HSE06-D3//r²SCAN+rVV10 predicts that acetone adsorbed on amorphous SiO2 with 2.1 OSiMe3 and 2.1 OH per nm² (coverage 0.69 per nm², intact) (remark: not checked against measurements; distant slab atoms move, so it may depend on the cell's size; one small patch, and a learned potential made the glass; the surface is metastable, as it has a lower form; at best metastable, as a reacted form is lower in r2SCAN+rVV10) has an adsorption energy, defined as E(adsorbate/surface) − E(surface) − E(free adsorbate) of -0.66 eV.